At the r²SCAN + transition-state theory with a kT/h prefactor level, regular In-O bond near the a-SiO₂/a-InGaZnO₄ interface (1.8 Å into the amorphous InGaZnO4 from interface 1, total charge 0, reaction: among the atoms of In-O + HF, a step that breaks In-O, In-O, Zn-O, Zn-F, Zn-O and O-H and forms In-O, In-F, Zn-O, Zn-O and O-H) (remark: one path at one site in one model; a more direct path may be much lower; may include a change elsewhere in the stack; not checked against measurements) shows a log10(kf/s⁻¹) with zero-point energy correction at 125 °C of 0.3, a log10(kf/s⁻¹) with zero-point energy correction at 400 °C of 5.7, a log10 of the reverse-reaction rate per second with zero-point vibrational energy correction, 125 °C of -0.6 and a log10 of the reverse-reaction rate per second with zero-point vibrational energy correction, 400 °C of 5.2.

According to HISS + transition-state theory with a kT/h prefactor, an oxygen vacancy close to the Si(001)–SiO₂ interface in structural model 2 (0.3 Å into the amorphous SiO2 from interface 1, total charge 0, reaction: Si-Si + H2O → Si-OH + H-Si) (remark: one path at one site in one model; the bonds that change differ from those named; not checked against measurements) has a log10(kf/s⁻¹) with zero-point energy correction at 125 °C of 10.2, a log10(kf/s⁻¹) with zero-point energy correction at 400 °C of 11.5, a log10 of the reverse-reaction rate per second with zero-point vibrational energy correction, 125 °C of -15.7 and a log10 of the reverse-reaction rate per second with zero-point vibrational energy correction, 400 °C of -3.8.